Computed values

With DFT-r2SCAN, we obtain for the 180° domain wall on (010) in polar orthorhombic (Pca21) HfO2 (tetragonal displacement pattern conserved, polar layers translated by 1/2 unit cell, (ε_a, ε_b) = (0%, +1.5%) perpendicular to P) (remark: not checked against measurements) a domain wall energy of 344.5 mJ/m², a barrier for the whole wall to move one step, with oxygen staying in its cation tetrahedron of 38.4 mJ/m² and a polarization discontinuity across the wall, O retained in its cation tetrahedron of 99.7 μC cm⁻².